HfRu2FeC (hafnium ruthenium iron carbide) [P4/mmm], point defect Hf(Ru)^{0}, 30-atom supercell by DFT-PBEsol => mean radial displacement of the defect's first coordination shell (positive outward) 0.052 Å, largest displacement of a host atom 0.139 Å